Computed values

At the r²SCAN level, rhombohedral SnBi2NiO6 (R3) shows a maximum local spin moment of 1.672 μB.
According to GGA-PBE, orthorhombic NiPdLu2Ge2 (Pmmn) has a maximum local spin moment of 0.000 μB.